DFT results

- alpha-Al2O3 in No. 167, Ge substituting for Al (Ge_Al), charge state -3, off-center Ge, free-carrier scattering neglected, defect concentration 1×10²⁰ cm⁻³, directionally averaged: r2SCAN + T-matrix and Boltzmann transport (remark: this method missed its lab check on dopants that give free carriers; the defect's scattering is probably a little low; may not be converged in the phonon mesh) κph at T = 200 K 33.2 W/mK, κph at T = 400 K 17.8 W/mK, κph at T = 600 K 12.9 W/mK
- O out-diffusion at the Si-terminated C54-TiSi2(111) surface, axes a < b < c, the most weakly bound atom of an adsorbed layer of 10.3 O atoms/nm² (7 per cell), with the others left on the surface, from its most stable site 2.15 to 4.3 Å deep to that up to 2.15 Å deep: r2SCAN+rVV10 + harmonic transition-state theory on rescaled rev-vdW-DF2 geometries and vibrations (remark: not checked against measurements; the clean surface is partly reconstructed; rough, as the saddle is mainly a motion of other atoms) log₁₀ k (T = 200 °C, k in s⁻¹) 10.1, log₁₀ k (T = 300 °C, k in s⁻¹) 10.6, log₁₀ k (T = 400 °C, k in s⁻¹) 11.0
- melt-quenched amorphous InGaZnO4 (quench rate 3 K/ps), O atom (bonded to 1 Ga and 3 Zn at 1.84 to 2.10 Å), quenched sample no. 3, free of defects: LAK on r2SCAN geometries (remark: such values missed their lab check; a learned potential made the glass) ¹⁷O quadrupole coupling constant (C_Q) -2.65 MHz
- interfacial Sn in the Cu(111)/TaN(111) coincidence cell (rocksalt TaN terminated by Ta), site of lowest segregation energy, one solute atom per 0.72 nm², near-coincidence match of 13:9 surface cells, in-plane rotation 13.9°, misfit accommodated by straining TaN -2.3% and -2.3%: DFT (r2SCAN) (remark: an idealized interface, with no sites tried inside the TaN; the partner has distorted) nearest Cu neighbour distance from the Sn solute 2.62 Å, Bader charge on the Sn solute atom 0.31 e, V_Vor(Sn solute) 12.9 Å3
- clean Mo(110), inhibitor layer of butylamine (bound by BuNH2 → C4H10N* + ½ H2), 1.54 nm² periodic slab, molecular surface concentration 0.7 nm⁻²: r2SCAN+rVV10 van der Waals surface coverage 0.20, maximum pinhole diameter 9.0 Å, average elevation of the molecules' outermost atoms above the surface 5.0 Å
- CH3NHCHCH on the mixed cobalt/silicon-terminated CoSi (100) surface: optB88-vdW//rev-vdW-DF2 (remark: the same calculation in rev-vdW-DF2 missed its lab check) formation energy taking CH4(g), NH3(g) and H2(g) as reference states 2.52 eV
- amorphous SiO2 surface with an OH density of 4.1 nm⁻², reaction O-H* + MoCl5 → O-MoCl4* + HCl at a full inhibitor layer of 2,2,6,6-tetramethyl-3,5-heptanedione (enol) (bound by Hthd + OH* → C11H19O2* + H2O; 1.4 per nm²), less one molecule per cell,, 1.45 nm² surface unit cell, gas-phase pressure of 10 Pa: transition-state theory on rev-vdW-DF2//r2SCAN+rVV10 (remark: not checked against measurements; from a constrained structure, not a true saddle; one patch of a glass that a learned potential made; the products lie above the transition state; the slab has a lower form; with estimated vibrations) log₁₀ of the net reaction rate per surface site (s⁻¹) at 250 °C, side reactions ignored 4.0, log₁₀ of the net reaction rate per surface site (s⁻¹) at 400 °C, side reactions ignored 3.6, log₁₀ of the net reaction rate per surface site (s⁻¹) at 550 °C, side reactions ignored 3.1
- aqueous-phase In–N bond scission by HF + H3O⁺ in the InN model cluster In(OH)F(H2O)-NHIn(OH)2(H2O), with 3 extra waters treated explicitly, 1 mol L⁻¹ preassembled etchant, metal first coordinates the incoming group: PBE0-D3(BJ)/SMD//B3LYP-D4 (remark: this method missed its lab check; the metal has fewer neighbors than in many solids, so may react far more easily than its film; the metal may hold too few waters; ωB97M-V's barriers on metals are below measured ones; forms with a further bridge, which can be much lower, were left out) Gibbs free energy barrier at 25 °C (largest rise from the reactants or any preceding minimum) 76.6 kJ/mol, log10 of the Eyring rate constant per bond (s⁻¹) at 25 °C and 1 M preassociated etchant -0.6
- amorphous In-Ga-Zn-O (In:Ga:Zn = 1:1:4), Zn atom (neighbours O at 1.96, 1.98, 2.06 and 2.06 Å; nearest metal Zn at 3.08 Å; 2.13 Å from the defect) at an O vacancy (charge +2; the missing O was bonded to 1 In, 1 Ga and 2 Zn; nearest metals Zn at 1.7 Å, Zn at 2.1 Å, Ga at 2.3 Å, In at 2.7 Å and Zn at 3.1 Å): DFT (r2SCAN) (remark: such values missed their lab check; a learned potential made the glass) QCC C_Q for Zn-67 26.0 MHz, EFG asymmetry parameter η 0.21
- P42/nmc tetragonal ZrO2, Sc on 6.25% of cation sites, compensating O vacancies on 1.56% of O sites, in-plane lattice fixed to the polar phase's (111) plane at 0% biaxial strain, most stable orientation of this phase, one Zr30Sc2O63 special quasirandom structure: DFT (LDA) (remark: the same calculation in r2SCAN+rVV10 missed its lab check) film energy relative to the polar orthorhombic phase (Pca2_1) film -5.6 meV per formula unit
- RhSi in Pnma, interstitial Cl: DFT (r2SCAN) (remark: a host atom left its site as it relaxed; may depend on the cell's size) ΔV_rel, 192-site supercell 23.6 Å3, minimum interatomic distance between the defect atom and Si 2.13 Å, Q_Bader(Cl), defect atom -0.67 e
- Ir in No. 225, under equibiaxial tensile strain in the (111) plane, relaxed along the normal: DFT (r2SCAN) smallest elastic wave modulus when biaxially strained by 4% 138.0 GPa, smallest elastic wave modulus when biaxially strained by 6% 108.5 GPa